Pt₄S₃Se₄Te [P3m1] by DFT (LDA) -> cell volume per atom 19.3 Å3/atom
In₂SeS, 2D slab, two layers, turned 180°, Se over In by r²SCAN+rVV10 (remark: doubtful) -> E_vac − E_VBM 6.30 eV
K₂SnGeSb₂ [P3m1], 1 + 1 superlattice by DFT-r2SCAN -> orientationally averaged effective hole mass (harmonic average) 0.299 m0, arithmetic mean of the Voigt and Reuss shear moduli 16.19 GPa, Young's modulus (Voigt–Reuss–Hill average) 40.16 GPa, polycrystalline Poisson's ratio ν (Hill average) 0.240, longitudinal wave velocity of the polycrystalline aggregate 3.394 km/s, vt (polycrystal) 1.984 km/s
Al3PAs2 [Imm2] by DFT-r2SCAN -> orientationally averaged effective hole mass (harmonic average) 0.301 m0
InGaSeTe, 2D slab, two layers, parallel, Se over Te by PBE+D3(BJ) (remark: doubtful: the gap is so narrow that the bands may be crossed or inverted) -> calculated lowest direct bandgap 0.137 eV
GeBiSbSe4, sheet by rev-vdW-DF2 -> E_f -0.24 eV/atom
In3NAs2 [Imm2] by DFT-PBEsol -> lattice parameter a 4.025 Å, lattice parameter b 12.23 Å, cell length c 5.656 Å, mass per unit volume 6.063 g/cc, average distance from each atom to its closest neighbor 2.329 Å, mean nearest-neighbour (NN) distance of nitrogen for a coordination number of 4 2.223 Å
VS₂, 2D slab, two layers, parallel, S over V by PBE+D3(BJ) -> electronic density of states near the Fermi level (within about 0.2 eV) 0.396 states/eV per atom, near-EF spin polarization -27.36 %, largest local magnetic moment (spin contribution) 0.817 μ_B, adhesion energy between the two layers 0.560 J/m2
MoS₂, 2D slab, two layers, turned 180°, S over Mo by DFT (LDA) -> EA 4.33 eV
SnS2, sheet, two layers, turned 180°, S over Sn by HSE06+D3(BJ) -> E_vac − E_VBM 7.31 eV
CsSnP [P6₃mc] by LAK -> orientationally averaged effective hole mass (harmonic average) 0.481 m0
NbS₂, 2D slab, two layers, parallel, S over S by PBE+D3(BJ) -> lattice parameter a 3.305 Å, average distance from each atom to its closest neighbor 2.466 Å, thickness excluding van der Waals radii 9.493 Å, distance between the centres of the two layers 6.356 Å
Cd2TeSe [C2/m] by DFT-PBE -> E_f -0.37 eV/atom
MoWRu₄Co₂ [P-6m2], 1 + 1 superlattice by revPBE -> net spin moment 0.44 Bohr magnetons per atom
Ru₂NiPtGeSi₃ [Pm], 1 + 1 superlattice by DFT-PBE -> E_f -0.53 eV/atom
CdZnO₂ [P4/mmm] by SevenNet-l3i5 (machine-learned potential) -> E_f -1.06 eV/atom
TaTiNb₂Re₄ [P2/m], 1 + 1 superlattice by DFT-r2SCAN -> mean nearest-neighbour (NN) distance of titanium for a coordination number of 8 2.731 Å, mean nearest-neighbour (NN) distance of tantalum for a coordination number of 8 2.754 Å
Ta2W2CN [P2/m] by DFT-PBEsol -> electronic density of states near the Fermi level (within about 0.4 eV) 0.445 states/eV per atom
TaNbCN [Pmm2], 1 + 1 superlattice by DFT (LDA) -> calculated bandgap 0.00 eV
BiSb [P2₁/m], 4 + 4 superlattice by PET-MAD-S 1.6 (machine-learned potential) -> cell volume per atom 34.3 Å3/atom
SbNbC₂, 2D slab, two layers, turned 180°, Sb over Sb by DFT (LDA) -> adhesion energy between the two layers 0.174 J/m2
CdHgZn₂Te₄ [P3m1], 1 + 1 superlattice by Stillinger-Weber (force field) -> cell volume per atom 31.0 Å3/atom
Sc2InN3 [P3m1] by SevenNet-l3i5+D3(BJ) (machine-learned potential) -> E_f -1.15 eV/atom
LaLuTa2O8 [C2], 1 + 1 superlattice by DFT-PBE -> E_f -3.26 eV/atom